Within r2SCAN meta-GGA, substitutional gallium on an tantalum site in a-TaC (mean over sites) (remark: not checked against measurements; a learned potential made the glass; some hops end in hardly any well; other atoms move most in some hops; some hops don't start from their lowest state; sites were chosen for an easy hop of the host's atom) is found to have an energy barrier for hopping into an adjacent Ta vacancy of 0.42 eV.